r²SCAN+rVV10 run on Li2HgSc2Te5 (No. 156) finished: magnetization M = 0.00 μ_B/atom